According to HSE06-D3(BJ)//r2SCAN+rVV10 with a CCSD(T) cluster correction, the etch step (*O)3SiF + HF(g) + NH3(g) → (*O)2SiF2 + *OH + NH3(g) (HF breaking the Si-O back bond, with NH3 as the proton's relay) on F-terminated α-cristobalite SiO2(101) (4.9 F nm⁻²) (1.63 nm² cell) (remark: not checked against measurements) has an E(slab with both reactants co-adsorbed) − E(slab) − ΣE(isolated molecules) of -0.90 eV, an overall reaction energy (isolated reactants to isolated products) of -0.25 eV, a ΔE (separated reactants → adsorbed products) of -0.62 eV and an energy required to desorb the volatile reaction product of 0.37 eV.